PtPdNi2Si4 in Pm
functional: PBE
unit cell dimension a: 5.379 angstrom
b lattice parameter: 3.469 angstrom
c-axis length: 5.900 angstrom
density ρ: 8.012 g/cm^3
average nearest-neighbor distance ⟨d$_{NN}$⟩: 2.349 angstrom
β angle of the conventional unit cell: 90.42 degrees

In$_{10}$GaSn in C2, +2.4% biaxial strain in the (001) plane
functional: PBE
unit cell dimension a: 11.82 angstrom
b lattice parameter: 5.896 angstrom
c-axis length: 10.02 angstrom
density ρ: 6.808 g/cm^3
average nearest-neighbor distance ⟨d$_{NN}$⟩: 3.269 angstrom
shortest Ga–X distance (X in the first shell): 3.216 angstrom

Cs$_4$BaNi$_3$F$_{12}$ in R$\bar{3}$m
functional: PBE+U
unit cell dimension a: 6.447 angstrom
c-axis length: 32.00 angstrom

SnC in P6$_3$mc, at 8 GPa
functional: PBEsol
unit cell dimension a: 3.495 angstrom
c-axis length: 11.43 angstrom
density ρ: 7.184 g/cm^3
average nearest-neighbor distance ⟨d$_{NN}$⟩: 2.140 angstrom
shortest C–X distance (X in the first shell): 2.139 angstrom
longest center-to-vertex distance in the C coordination polyhedron: 2.146 angstrom

WMoO$_4$ in P$\bar{6}$m2
functional: PBE+D3(BJ)
unit cell dimension a: 2.817 angstrom
c-axis length: 10.00 angstrom
density ρ: 8.307 g/cm^3
average nearest-neighbor distance ⟨d$_{NN}$⟩: 2.039 angstrom
shortest Mo–X distance (X in the first shell): 2.034 angstrom
longest center-to-vertex distance in the Mo coordination polyhedron: 2.034 angstrom

Ta$_2$Nb$_2$CN$_3$ in Cm, +1.5% uniaxial strain along [100]
functional: r2SCAN
unit cell dimension a: 10.55 angstrom
b lattice parameter: 3.103 angstrom
c-axis length: 5.427 angstrom
density ρ: 11.41 g/cm^3
average nearest-neighbor distance ⟨d$_{NN}$⟩: 2.164 angstrom
shortest N–X distance (X in the first shell): 2.191 angstrom

Ba$_2$ZrNbO$_6$ in P4/mmm, -4.5% uniaxial strain along [001]
functional: PBE
unit cell dimension a: 4.218 angstrom
c-axis length: 7.983 angstrom
density ρ: 6.485 g/cm^3
average nearest-neighbor distance ⟨d$_{NN}$⟩: 2.210 angstrom
shortest O–X distance (X in the first shell): 1.950 angstrom
longest center-to-vertex distance in the O coordination polyhedron: 2.109 angstrom

LaLuAl$_2$O$_6$ in R32
functional: PBEsol
unit cell dimension a: 5.285 angstrom
c-axis length: 12.80 angstrom
density ρ: 7.463 g/cm^3
average nearest-neighbor distance ⟨d$_{NN}$⟩: 1.971 angstrom

NiAuSn$_8$ in C222, +3% biaxial strain in the (001) plane
functional: PBEsol
unit cell dimension a: 6.592 angstrom
b lattice parameter: 11.77 angstrom
c-axis length: 6.284 angstrom
density ρ: 8.210 g/cm^3
average nearest-neighbor distance ⟨d$_{NN}$⟩: 2.734 angstrom
shortest Au–X distance (X in the first shell): 2.868 angstrom

cubic CsPbBr$_3$ in Pm$\bar{3}$m, -2% biaxial strain in the (111) plane
functional: PBE
unit cell dimension a: 5.980 angstrom
density ρ: 4.508 g/cm^3
average nearest-neighbor distance ⟨d$_{NN}$⟩: 3.225 angstrom
shortest Pb–X distance (X in the first shell): 2.990 angstrom
longest center-to-vertex distance in the Pb coordination polyhedron: 2.990 angstrom
relative change in the (111) interplanar spacing: 2.663 %
measured: unstrained CsPbBr3 (cubic perovskite, Pm-3m): a = 5.874 Å; unstrained CsPbBr3 (orthorhombic, Pnma): density 4.86 g/cm³

Y3TiO6 in P-62m, +1% biaxial strain in the (0001) plane
functional: r2SCAN
unit cell dimension a: 6.897 angstrom
c-axis length: 4.205 angstrom
density ρ: 3.936 g/cm^3
average nearest-neighbor distance ⟨d$_{NN}$⟩: 2.067 angstrom
shortest Ti–X distance (X in the first shell): 1.898 angstrom
longest center-to-vertex distance in the Ti coordination polyhedron: 2.103 angstrom

HgZn$_3$S$_4$ in P$\bar{4}$m2, +1.2% biaxial strain in the (001) plane
functional: PBEsol
unit cell dimension a: 3.903 angstrom
c-axis length: 10.91 angstrom
density ρ: 5.245 g/cm^3
average nearest-neighbor distance ⟨d$_{NN}$⟩: 2.358 angstrom
shortest S–X distance (X in the first shell): 2.330 angstrom
longest center-to-vertex distance in the S coordination polyhedron: 2.526 angstrom